Q: What does r²SCAN+rVV10 give for a freestanding Hf0.5Zr0.5O2 membrane with (001) faces and 6 cation layers, derived from the monoclinic P21/c polymorph (Hf and Zr in alternate planes, 2×1 cell, bare, doped with 1 Y for Hf and 1 interstitial H per 53 Å² cell, dopants in the second cation layer at the face with the lower vacuum level before doping) (remark: this method missed its lab check; includes a move of the H to the surface)?
A: The segregation energy of Y dopants from mid-film sites (negative if energetically favourable) is -0.975 eV per Y.

Task: estimate the one-shot HSE06 on r²SCAN+rVV10 orbitals and geometries result for a free-standing rutile (P42/mnm) GeO2(110) slab with 6 cation layers (2×1 surface cell, unpassivated surfaces, 2 Y_Ge and 1 V_O per 36 Å² supercell, dopants in the first (outermost) cation layer) (remark: the same calculation in r2SCAN+rVV10 missed its lab check).
Answer: segregation energy of Y dopants from mid-film sites (negative if energetically favourable) -1.215 eV per Y